{"compound": "Mg14VSn", "space_group": "No. 38", "method": "r²SCAN", "mean atomic volume [Å³ per atom]": 22}
{"compound": "PbTiF5", "space_group": "No. 15", "method": "r²SCAN+U", "mean atomic volume [Å³ per atom]": 17}